We ran DFT (r2SCAN) on dissolved Zr in HfB2 (P6/mmm) (rich limits set by the pure elements or spontaneous vacancies, ignoring other compounds) (remark: this method missed its lab check; may not be converged with the cell's size; this route is in doubt) and found that its equilibrium activation energy Q for diffusion via Hf vacancies in the Hf-rich limit, measured from its lowest-energy site is 11.28 eV and its equilibrium Ea for Hf-vacancy-assisted diffusion from the ground-state site, B-rich is 8.07 eV.
We ran RPBE on r2SCAN geometries on dissolved In in HfC (hafnium carbide) (Fm-3m) (chemical-potential range limited by precipitation of the pure elements or by vacancies forming spontaneously, without other compounds as competing phases) (remark: the same calculation in r2SCAN missed its lab check; this route is in doubt) and found that its equilibrium activation energy Q for diffusion via Hf vacancies in the Hf-rich limit, measured from its lowest-energy site is 10.54 eV and its equilibrium Ea for Hf-vacancy-assisted diffusion from the ground-state site, C-rich is 9.42 eV.
When dissolved K in HfN (hafnium nitride) (Fm-3m) (chemical-potential range limited by precipitation of the pure elements or by vacancies forming spontaneously, without other compounds as competing phases) is calculated with RPBE on r2SCAN geometries (remark: the same calculation in r2SCAN missed its lab check), the equilibrium activation energy Q for diffusion via Hf vacancies in the Hf-rich limit, measured from its lowest-energy site is 4.93 eV and the equilibrium Ea for Hf-vacancy-assisted diffusion from the ground-state site, N-rich is 4.17 eV.